First-principles data

We ran DFT (PBEsol) on the band of the antisymmetric Hf-O stretch of O bonded to three Hf and Mo (mixed with the Hf-O stretch of OH bonded to two Hf; the higher in wavenumber of 2 such; one mode per cell) at the reacting site after the step O-H* + MoF6 → O-MoF5* + HF on hydroxyl-terminated monoclinic HfO₂(-111) with 2.3 terminal and 2.3 bridged OH per nm² (A_cell = 1.3 nm²) (remark: other bonds also changed, which the equation doesn't show; the product may have lower forms) and found that its average bond length for the stretching mode is 2.236 angstrom.
When a regular Si-O bond near the interface of amorphous SiO2 on β-Ga2O3(-201) (1.7 Å into the amorphous SiO2 from interface 1, total charge 0, reaction: Si-O + H2O → Si-OH + H-O) is calculated with r2SCAN+rVV10 (remark: one path at one site in one model; the bonds that change differ from those named; not checked against measurements), the initial-state energy on the reaction path, measured from the bare neutral site and isolated H₂O is 0.35 eV, the energy of the transition state with respect to the neutral site plus free H₂O is 0.42 eV and the final-state energy relative to the isolated neutral site and gas-phase H₂O is -0.68 eV.